Computed values

SrY2F8 [C2/m] (-1.5% uniaxial strain along [001]) was studied in r2SCAN, where its longest Sr bond length in the first coordination shell equals 2.828 angstrom and its average transverse strain equals 0.321 %.
monoclinic AsHSr [P21/m, No. 11] (biaxial ε_∥ = -1.6%, (010) plane) was studied in HSE06, where its longest Sr bond length in the first coordination shell equals 2.748 angstrom and its relative change in the (010) interplanar spacing equals 1.082 %.
calcium ferrite-type In2O4Sr was studied in r2SCAN, where its longest Sr bond length in the first coordination shell equals 2.742 angstrom.
Within r2SCAN, orthorhombic O3Sr [Aea2, No. 41] is found to have a longest Sr bond length in the first coordination shell of 3.268 angstrom.
Within r2SCAN, monoclinic BaCl3S3Sr2Tl3 [Cm, No. 8] (biaxial ε_∥ = -2%, (001) plane) is found to have a longest Sr bond length in the first coordination shell of 2.941 angstrom and a relative change in the (001) interplanar spacing of 1.959 %.
SrAl4O7 [C2/c] (+1% biaxial strain in the (001) plane) was studied in r2SCAN, where its longest Sr bond length in the first coordination shell equals 2.788 angstrom and its relative change in the (001) interplanar spacing equals -0.642 %.
orthorhombic Mg3O5Sr2 [Immm, No. 71] was studied in r2SCAN, where its longest Sr bond length in the first coordination shell equals 2.729 angstrom.
Within r2SCAN, monoclinic Ca5O6Sr [C2/m, No. 12] (biaxial ε_∥ = -1.5%, (001) plane) is found to have a longest Sr bond length in the first coordination shell of 2.483 angstrom and a relative change in the (001) interplanar spacing of 0.893 %.
Within r2SCAN, SrAl2O4 [Pnma] (at 5 GPa) is found to have a longest Sr bond length in the first coordination shell of 2.573 angstrom and a relative change in volume ΔV/V_0 of -2.522 %.
Within r2SCAN, monoclinic Al3Ca3CoCu2Sr3 [Cm, No. 8] (pressurized to 2 GPa) is found to have a longest Sr bond length in the first coordination shell of 3.335 angstrom and a relative change in volume ΔV/V_0 of -7.064 %.